Computed values

We ran r2SCAN on tetragonal TcTlZr2 (P4/mmm) and found that its ħω_p (intraband, unscreened) is 3.00 eV, its lowest bulk plasmon energy is 12.60 eV, its αs (opaque sample) is 43 %, its luminous transmittance of a 10 nm thick film is 14 %, its width of the hyperbolic region is 0.00 eV and its average interband ε₂ between 800 and 2500 nm is 32.

When orthorhombic Bi2MgO5 (Cmcm) is calculated with HSE06, the calculated band gap including spin-orbit coupling is 0.00 eV.

When Cs3K2VF9 (C2/m) is calculated with r2SCAN+U, the E_f is -3.06 eV atom⁻¹.

We ran r2SCAN on CGaV2 MAX phase and found that its average QTAIM atomic volume of V is 9.4 Å3, its average QTAIM atomic volume of Ga is 17.8 Å3 and its average QTAIM atomic volume of C is 10.5 Å3.

When monoclinic Ba2GePd6Sb (C2/m) is calculated with r2SCAN, the Vzz(Ba) is 4.66 ×10²¹ V/m², the EFG asymmetry parameter η at the Ba site is 0.59, the Ba quadrupolar coupling constant CQ (absolute value) is 26.6 MHz, the highest-frequency Ba NQR line is 14.0 MHz, the Vzz(Ge) is -11.8 ×10²¹ V/m² and the EFG asymmetry parameter η at the Ge site is 0.38.

We ran r2SCAN on tetragonal Ni3P4PdY2 (P-4m2) and found that its ħω_p (intraband, unscreened) is 3.87 eV, its minimum Drude plasma frequency over polarization directions is 2.97 eV, its lowest bulk plasmon energy is 18.47 eV, its αs (opaque sample) is 45 %, its luminous transmittance of a 10 nm thick film is 26 % and its width of the hyperbolic region is 0.00 eV.

When FeCm3O6 (Cmc21) is calculated with r2SCAN+U shifted to the HSE06 gap, the refractive index in the long-wavelength limit is 2.13, the ion-clamped dielectric constant is 4.53, the 589 nm refractive index is 2.19, the long-wavelength refractive-index anisotropy is 0.061, the birefringence value (Δn) at λ = 589 nm is 0.078 and the Abbe number Vd is 23.

When orthorhombic AsRuTi (Ima2) is calculated with r2SCAN, the Ti 3d orbital occupancy per atom is 2.9, the occupied Ti 3d band centre relative to EF is -2.47 eV, the Ru 4d orbital occupancy per atom is 7.3, the occupied Ru 4d band centre relative to EF is -2.98 eV, the As 4s orbital occupancy per atom is 1.5 and the occupied As 4s band centre relative to EF is -12.82 eV.